Formula	Space group	Theory	ΔE_f [eV/atom]
AlPd₂Y	P6₃/mmc, #194	MS-PBEl	-1.00